1. CuAl2 (copper dialuminide) in I4/mcm, no. 140, C16, [11-1](011) shear, all other σ_ij = 0: r2SCAN meta-GGA Cu-Al bond length (most elongated bond of this type) under a shear strain of 0% 2.551 Å, Cu-Al bond length (most elongated bond of this type) under a shear strain of 1.4% 2.564 Å, Cu-Al bond length (most elongated bond of this type) under a shear strain of 3.5% 2.587 Å, Cu-Al bond length (most elongated bond of this type) under a shear strain of 5.2% 2.612 Å, Cu-Al bond length (most elongated bond of this type) under a shear strain of 6.1% 2.625 Å, Cu-Al bond length (most elongated bond of this type) under a shear strain of 7% 2.639 Å